formula & case & theory & remark & result \\
\hline
beta-Si$_{3}$N$_{4}$ (0001) with 6.0 OH and 6.0 NH groups per nm² & reaction Ru(C6H6)(chd) → Ru(C6H6)* + chd (Ru(C6H6)(chd) = (benzene)(1,3-cyclohexadiene)ruthenium), cell footprint 1.50 nm², gas pressure set to 10 Pa & transition-state theory on optB88-vdW//r²SCAN+rVV10 & r2SCAN+rVV10 missed its lab check on sticking probabilities; a higher saddle may lie on the way; a lower path may exist; a structure isn't fully relaxed; the saddle covers only part of the step; the saddle may be that of another motion; the slab has a lower form; with estimated vibrations & log10 of the net turnover frequency in s⁻¹ at 150 °C, neglecting competing reactions -34.1; log10 of the net turnover frequency in s⁻¹ at 250 °C, neglecting competing reactions -27.9; log10 of the net turnover frequency in s⁻¹ at 350 °C, neglecting competing reactions -23.7; log10 of the net turnover frequency in s⁻¹ at 450 °C, neglecting competing reactions -20.6 \\
AlN(0001) (3 NH$_{2}$ + 1 NH$_{3}$ on every four surface Al atoms) with the surface product of N-H* + MoOF$_{4}$ → N-MoOF$_{3}$* + HF & reaction MoOF3* + H2 → MoHF3(OH)*, cell footprint 1.00 nm², gas pressure set to 10 Pa & transition-state theory on HSE06-D3(BJ)//r²SCAN+rVV10 & not checked against measurements; the adsorbed and transition states count from slightly different forms of the surface; the polar slab has an unscreened field; the precursor's own reaction is doubtful; the product can fall back, so it assumes a further step that takes 1 s; the reference surface relaxed to a lower form; with estimated vibrations & log10 of the net turnover frequency in s⁻¹ at 150 °C, neglecting competing reactions -20.9; log10 of the net turnover frequency in s⁻¹ at 250 °C, neglecting competing reactions -19.1; log10 of the net turnover frequency in s⁻¹ at 350 °C, neglecting competing reactions -17.9; log10 of the net turnover frequency in s⁻¹ at 450 °C, neglecting competing reactions -17.1 \\
amorphous WO3 with 4.1 OH per nm² (a model of tungsten's native oxide), carrying the product of O-H* + Mo(NMe2)4 → O-Mo(NMe2)3* + HNMe2 & reaction Mo(NMe2)3* + H2 → MoH(NMe2)2* + HNMe2, cell footprint 1.46 nm², gas pressure set to 10 Pa & transition-state theory on optB88-vdW//r²SCAN+rVV10 & not checked against measurements; one patch of a glass that a learned potential made; the precursor's own reaction is doubtful & log10 of the net turnover frequency in s⁻¹ at 150 °C, neglecting competing reactions -9.1; log10 of the net turnover frequency in s⁻¹ at 250 °C, neglecting competing reactions -6.9; log10 of the net turnover frequency in s⁻¹ at 350 °C, neglecting competing reactions -5.4; log10 of the net turnover frequency in s⁻¹ at 450 °C, neglecting competing reactions -4.3 \\
non-crystalline InGaZnO$_{4}$ with 6.9 surface OH groups per square nanometer & reaction [C6H5N]H* + Ru(EtCp)2 → [C6H5N]Ru(EtCp)* + EtCpH (Ru(EtCp)2 = bis(ethylcyclopentadienyl)ruthenium) at a full inhibitor layer of aniline (bound by aniline + OH* → C6H6N* + H2O; 4.3 per nm²), less one molecule per cell,, cell footprint 1.16 nm², gas pressure set to 10 Pa & transition-state theory on optB88-vdW//r²SCAN+rVV10 & not checked against measurements; a higher saddle may lie on the way; crowded by its periodic images; one patch of a glass that a learned potential made; the slab has a lower form; with estimated vibrations & log10 of the net turnover frequency in s⁻¹ at 150 °C, neglecting competing reactions -36.1; log10 of the net turnover frequency in s⁻¹ at 250 °C, neglecting competing reactions -29.5; log10 of the net turnover frequency in s⁻¹ at 350 °C, neglecting competing reactions -25.0 \\
non-crystalline SiO$_{2}$ with 4.1 surface OH groups per square nanometer & bis(N,N'-diisopropylacetamidinato)cobalt adsorbed, lateral cell area: 1.45 nm² & transition-state theory on rev-vdW-DF2//r²SCAN+rVV10 & not checked against measurements; one patch of a glass that a learned potential made; the slab has a lower form & Arrhenius activation energy E$_{a}$,des for desorption of the intact molecule, T = 250 °C 1.26 eV; log10 of the rate constant for non-dissociative desorption in s⁻¹ at 150 °C 6.1; log10 of the rate constant for non-dissociative desorption in s⁻¹ at 250 °C 9.0; log10 of the rate constant for non-dissociative desorption in s⁻¹ at 350 °C 10.9; log10 of the rate constant for non-dissociative desorption in s⁻¹ at 450 °C 12.3 \\
non-crystalline HfO$_{2}$ with 6.7 surface OH groups per square nanometer & reaction O-H* + Hf(NMe2)4 → O-Hf(NMe2)3* + HNMe2 (Hf(NMe2)4 = tetrakis(dimethylamido)hafnium) at a full inhibitor layer of bis(dimethylamino)dimethylsilane (bound by SiMe2(NMe2)2 + H* → SiC4H12N* + C2H7N; 1.7 per nm²), cell footprint 1.19 nm², gas pressure set to 10 Pa & transition-state theory on r²SCAN+rVV10 & not checked against measurements; from a constrained structure, not a true saddle; includes a rearrangement of the surface; one patch of a glass that a learned potential made; the top may be a constrained point on the way into the layer; with estimated vibrations & activation energy for reaction out of the adsorbed state from the Arrhenius equation at 250 °C 0.94 eV; log10 of the frequency factor for reaction of the adsorbed molecule in s⁻¹ at 250 °C 8.3; log10(k/s⁻¹) from the adsorbed state at 250 °C -0.8; log10 of the back-reaction rate constant in s⁻¹ at 250 °C 2.7; log10 of the reactive sticking coefficient at 250 °C -12.2 \\
Si(110) slab with one H adsorbed on each Si atom of the top layer & reaction Si-H* + MoO2Cl2 → Si-MoO2Cl* + HCl, cell footprint 1.25 nm², gas pressure set to 10 Pa & transition-state theory on rev-vdW-DF2//r²SCAN+rVV10 & this method missed its lab check on sticking probabilities; a higher saddle may lie on the way; a spin crossing wasn't calculated; an unconfirmed saddle; from a constrained structure, not a true saddle & log10(k/s⁻¹) from the adsorbed state at 250 °C -3.1 \\
bare Cu(111) surface & reaction Ru(chd)(CO)3 → Ru(chd)(CO)2* + CO* (Ru(chd)(CO)3 = tricarbonyl(1,3-cyclohexadiene)ruthenium) at a full inhibitor layer of acetic acid (bound by AcOH → C2H3O2* + ½ H2; 6.7 per nm²), less one molecule per cell,, cell footprint 1.48 nm², gas pressure set to 10 Pa & transition-state theory on optB88-vdW//r²SCAN+rVV10 & not checked against measurements; an unconfirmed saddle; with estimated vibrations & activation energy for reaction out of the adsorbed state from the Arrhenius equation at 250 °C 1.62 eV; log10(k/s⁻¹) from the adsorbed state at 250 °C -3.1; log10 of the back-reaction rate constant in s⁻¹ at 250 °C 6.1; log10 of the one-way (forward) rate per site in s⁻¹ at 250 °C, with no reverse reaction -10.4 \\
TiN(111) with a complete layer of O on the next layer's N sites and H on every third O, carrying the product of O-H* + MoOF$_{4}$ → O-MoOF$_{3}$* + HF & reaction MoOF3* + H2 → MoHOF2* + HF, lateral cell area: 0.93 nm² & r²SCAN+rVV10 & the reference surface relaxed to a lower form & atoms-in-molecules (AIM) charge of the reacting Mo atom at the transition state 2.52 e; atoms-in-molecules (AIM) charge of the reacting F atom at the transition state -0.70 e \\
bare W(110) surface & reaction [C6H5N]H* + LaCp3 → [C6H5N]La(C5H5)2* + CpH (LaCp3 = tris(cyclopentadienyl)lanthanum) at a full inhibitor layer of aniline (bound by aniline → C6H6N* + ½ H2; 2.7 per nm²), cell footprint 1.48 nm², gas pressure set to 10 Pa & transition-state theory on optB88-vdW//r²SCAN+rVV10 & not checked against measurements; with estimated vibrations & log10(k/s⁻¹) from the adsorbed state at 250 °C -2.3 \\
bare TiSi$_{2}$(001) in the C54 phase & H2 adsorbed on a full inhibitor layer of butylphosphonic acid (bound by BuPO3H2 → PC4H10O3* + H*; 3.8 per nm²), cell footprint 1.57 nm², gas pressure set to 10 Pa & transition-state theory on optB88-vdW//r²SCAN+rVV10 & r2SCAN+rVV10 missed its lab check on layers' densities and losses; may be too slow, as its settled product isn't used; the slab has a lower form & log₁₀ of the equilibrium fractional surface coverage of the undissociated molecule at 250 °C, reactions excluded -8.8 \\
CoSi$_{2}$(111) terminating in a Si-Co-Si sandwich layer, without adsorbates & aniline adsorbed, cell footprint 1.10 nm², gas pressure set to 10 Pa & transition-state theory on r²SCAN+rVV10 & not checked against measurements & log₁₀ of the equilibrium fractional surface coverage of the undissociated molecule at 250 °C, reactions excluded -2.2 \\
bare Ru(0001) & reaction Ru(EtCp)2 → C14H17Ru* + H* (by C-H scission; Ru(EtCp)2 = bis(ethylcyclopentadienyl)ruthenium) at a full inhibitor layer of CF3C2H4SH (bound by CF3C2H4SH → C3H4SF3* + ½ H2; 5.7 per nm²), 1.57 nm² cell, gas at 10 Pa & transition-state theory on rev-vdW-DF2//r²SCAN+rVV10 & not checked against measurements; from a constrained structure, not a true saddle; with estimated vibrations & activation energy for reaction out of the adsorbed state from the Arrhenius equation at 250 °C 7.00 eV; log10(k/s⁻¹) from the adsorbed state at 250 °C -54.6; log10 of the reactive sticking coefficient at 250 °C -69.5 \\
θ-TaN(0001), with a full layer of NH in the places of the next N & reaction N-H* + Hf(NMe2)4 → N-Hf(NMe2)3* + HNMe2 (Hf(NMe2)4 = tetrakis(dimethylamido)hafnium), lateral cell area: 0.89 nm² & RPBE//r²SCAN+rVV10 & r2SCAN+rVV10 missed its lab check on barriers; crowded by its periodic images; its electronic state is in doubt & ΔE‡ relative to the separated reactants 3.40 eV \\
bare NiSi(010), in the setting Pnma, whose b is the shortest axis & reaction Ru(EtCp)2 → C14H17Ru* + H* (by C-H scission; Ru(EtCp)2 = bis(ethylcyclopentadienyl)ruthenium), 1.13 nm² cell & r²SCAN+rVV10 & this method missed its lab check on barriers; a higher saddle may lie on the way; crowded by its periodic images; the adsorbed molecule has a nearly broken bond; the slab has a lower form & barrier height measured from the adsorbed state 0.96 eV \\
bare Ta(110) surface & MoCl5 adsorbed on a full inhibitor layer of aniline (bound by aniline → C6H6N* + ½ H2; 2.4 per nm²), less one molecule per cell,, lateral cell area: 1.23 nm² & r²SCAN+rVV10 & not checked against measurements & molecular ΔE$_{ads}$ (negative for binding) -7.59 eV \\
amorphous RuO$_{2}$ film on Ru(0001) bearing 3.8 OH/nm² (model of the native oxide on Ru) & reaction Ru(chd)(CO)3 → Ru(chd)(CO)2* + CO* (Ru(chd)(CO)3 = tricarbonyl(1,3-cyclohexadiene)ruthenium), lateral cell area: 1.57 nm² & optB88-vdW//r²SCAN+rVV10 & r2SCAN+rVV10 missed its lab check on barriers; a lower, reacted state exists; its electronic state is in doubt; one patch of a glass that a learned potential made & barrier height measured from the adsorbed state 0.89 eV \\
Si$_{0.5}$Ge$_{0.5}$(100) with Si–Ge dimers each carrying OH on the Si and H on the Ge, the OH alternating sides along the row & reaction Ru(tmm)(CO)3 → Ru(tmm)(CO)2* + CO (Ru(tmm)(CO)3 = tricarbonyl(trimethylenemethane)ruthenium) at a full inhibitor layer of (dimethylamino)trimethylsilane (bound by SiMe3(NMe2) + H* → SiC3H9* + C2H7N; 3.3 per nm²), cell footprint 1.22 nm², gas pressure set to 10 Pa & transition-state theory on rev-vdW-DF2//r²SCAN+rVV10 & not checked against measurements; from a constrained structure, not a true saddle; one random arrangement of the alloy; the final products' energy is unknown; with estimated vibrations & log10 of the net turnover frequency in s⁻¹ at 150 °C, neglecting competing reactions -72.4; log10 of the net turnover frequency in s⁻¹ at 250 °C, neglecting competing reactions -58.9; log10 of the net turnover frequency in s⁻¹ at 350 °C, neglecting competing reactions -49.7 \\
a-MoO$_{3}$ surface (4.1 OH nm⁻²) representing the native oxide of molybdenum & tricarbonyl(trimethylenemethane)ruthenium adsorbed on a full inhibitor layer of aniline (bound by aniline + OH* → C6H6N* + H2O; 2.7 per nm²), less one molecule per cell,, cell footprint 1.46 nm², gas pressure set to 10 Pa & transition-state theory on optB88-vdW//r²SCAN+rVV10 & not checked against measurements; one patch of a glass that a learned potential made; with estimated vibrations & log₁₀ of the equilibrium fractional surface coverage of the undissociated molecule at 250 °C, reactions excluded -2.8 \\
bare Mo(110) & reaction [C6H5N]H* + Mo(MeCp)(CO)2(NO) → [C6H5N]Mo(CO)2(NO)* + MeCpH (Mo(MeCp)(CO)2(NO) = dicarbonyl(methylcyclopentadienyl)(nitrosyl)molybdenum) at a full inhibitor layer of aniline (bound by aniline → C6H6N* + ½ H2; 2.6 per nm²), 1.54 nm² cell & rev-vdW-DF2//r²SCAN+rVV10 & not checked against measurements; from a constrained structure, not a true saddle; the true top may be higher & ΔE‡ relative to the separated reactants 2.19 eV; barrier height measured from the adsorbed state 2.81 eV \\
bare Pt(111) & reaction HfCl4 → HfCl3* + Cl* at a full inhibitor layer of butanethiol (bound by BuSH → C4H9S* + ½ H2; 5.4 per nm²), less one molecule per cell,, 1.67 nm² cell, gas at 10 Pa & transition-state theory on rev-vdW-DF2//r²SCAN+rVV10 & not checked against measurements; from a constrained structure, not a true saddle; the inhibitors move aside, over an unknown barrier; the top may be a constrained point on the way into the layer; with estimated vibrations & log10(k/s⁻¹) from the adsorbed state at 250 °C 12.8; log10 of the back-reaction rate constant in s⁻¹ at 250 °C 10.1; log10 of the one-way (forward) rate per site in s⁻¹ at 250 °C, with no reverse reaction 2.7 \\
bare Rh(111) surface & reaction MoF6 → MoF5* + F*, cell footprint 0.99 nm², gas pressure set to 10 Pa & transition-state theory on rev-vdW-DF2//r²SCAN+rVV10 & this method missed its lab check on sticking probabilities; its electronic state is in doubt; r2SCAN+rVV10's magnetism here may be an artefact; the product can fall back, so it assumes a further step that takes 1 s & log10 of the net turnover frequency in s⁻¹ at 150 °C, neglecting competing reactions -5.8; log10 of the net turnover frequency in s⁻¹ at 250 °C, neglecting competing reactions -7.0; log10 of the net turnover frequency in s⁻¹ at 350 °C, neglecting competing reactions -7.9; log10 of the net turnover frequency in s⁻¹ at 450 °C, neglecting competing reactions -8.4 \\
non-crystalline Al$_{2}$O$_{3}$ with 7.2 surface OH groups per square nanometer & reaction O-[C4H12NSi]* + MoCl5 → O-MoCl4* + [C4H12NSi]Cl at a full inhibitor layer of bis(dimethylamino)dimethylsilane (bound by SiMe2(NMe2)2 + H* → SiC4H12N* + C2H7N; 1.8 per nm²), cell footprint 1.11 nm², gas pressure set to 10 Pa & transition-state theory on HSE06-D3(BJ)//r²SCAN+rVV10 & not checked against measurements; an unconfirmed saddle; one patch of a glass that a learned potential made; other bonds change too; the slab has a lower form; with estimated vibrations & log10 of the net turnover frequency in s⁻¹ at 250 °C, neglecting competing reactions -3.8; log10 of the net turnover frequency in s⁻¹ at 400 °C, neglecting competing reactions -3.3; log10 of the net turnover frequency in s⁻¹ at 550 °C, neglecting competing reactions -2.9 \\
(0001)-oriented wurtzite ZnO with a hydroxyl-terminated surface carrying 5.6 bridged OH groups/nm² & reaction [C4H9S]* + HfCl4 → Cl* + [C4H9S]HfCl3* at a full inhibitor layer of butanethiol (bound by BuSH + OH* → C4H9S* + H2O; 5.5 per nm²), cell footprint 1.44 nm², gas pressure set to 10 Pa & transition-state theory on HSE06-D3(BJ)//r²SCAN+rVV10 & not checked against measurements; from a constrained structure, not a true saddle; the polar slab has an unscreened field; the top may be a constrained point on the way into the layer; the top of the way in, as none of the reaction's own was located; with estimated vibrations & activation energy for reaction out of the adsorbed state from the Arrhenius equation at 250 °C 2.12 eV; log10(k/s⁻¹) from the adsorbed state at 250 °C -8.8; log10 of the one-way (forward) rate per site in s⁻¹ at 250 °C, with no reverse reaction -18.4 \\